First-principles data

VC (vanadium carbide) [Fm-3m, No. 225], B interstitial (B_i), energetically preferred site, B with 4 C and 4 V neighbors | r2SCAN (remark: run without spin, though r2SCAN would give the crystal moments) | partial charge on boron from Bader analysis 1.17 e | volume of the B atom's Bader basin 3.1 Å^3
clean diamond(100) in the symmetric-dimer (2×1) structure, B atom (in BCl2; bonded to 2 Cl, and to C of the surface) of reacted BCl3 (split into BCl2 (on C) and Cl (on C)), surface concentration Γ = 0.99 nm⁻² | r²SCAN on r²SCAN+rVV10 geometries (remark: other products may be lower; less sure, as electrons probably drifted into a level that the hole pulls down) | Bader atomic charge q(B) in the core-hole final state, hole charge counted 0.43 e | core-hole-induced increase in the adsorbate's Bader electron count (overestimates CT) 1.23
wurtzite BeO, B-on-Be substitution complexed with the Be vacancy (B_Be–V_Be), charge -1, atom: B with 4 O at 1.42 to 1.55 Å, part of the defect | r2SCAN | B Bader charge q (ground state) 2.37 e
MoN (molybdenum nitride) [Pnma, No. 62], B interstitial (B_i), a further low-energy defect structure, 3 N adjacent to the B atom, which lies 1.65 Å from the closest ideal N site | r2SCAN | partial charge on boron from Bader analysis 1.57 e | volume of the B atom's Bader basin 2.8 Å^3
h-BN [P63/mmc, No. 194], O-on-N substitution complexed with an O-on-N substitution (O_N–O_N), at the experimental lattice parameters, charge state 0 | r2SCAN | B Bader charge (one atom, 1.6 Å from the defect center) 1.54 e | B Bader charge (one atom, 1.7 Å from the defect center) 2.27 e | B Bader charge (one atom, 1.9 Å from the defect center) 2.27 e | N Bader charge (one atom, 2.1 Å from the defect center) -2.22 e | N Bader charge (one atom, 2.4 Å from the defect center) -2.20 e | B Bader charge (one atom, 2.4 Å from the defect center) 2.27 e
single B atom inserted into amorphous Ti35Si22N43, in one cell, at the highest saddle of the easiest endless path, with nearby atoms N 1.90, Si 1.96, Ti 2.03, Si 2.09, Ti 2.16, Ti 2.24 Å away | r2SCAN (remark: a learned potential made the glass) | AIM charge of B -1.23 e | estimated boron partial volume v_B 7.9 Å^3 | ΔM_tot upon adding one B atom -0.46 Bohr magnetons | max. host atom displacement (Ti moves most) 0.56 angstrom
PtAl2 intermetallic [Fm-3m, No. 225], B bound to the Al vacancy, B coordinated by 3 Pt and 3 Al | r2SCAN | partial charge on boron from Bader analysis 0.12 e | volume of the B atom's Bader basin 10.7 Å^3